Computed values

Compound	System	Method	Remark	net per-cycle Mo growth at 100 °C [atoms/nm²]
plasma-free ALD of Mo metal on Mo(110) with MoO2Cl2 and cyclohexa-1,3-diene	doses: 10 Pa for 2 s then 100 Pa for 10 s, with 5 s purges, chd: 1,3-cyclohexadiene	a mean-field microkinetic model on rev-vdW-DF2 (worse than guessing on published processes)	this model missed its lab check; saturation is unsure, as dense layers rebuild the surface; no growth of Mo; that may be false, as this functional puts deposition too far uphill; not yet steady	0.00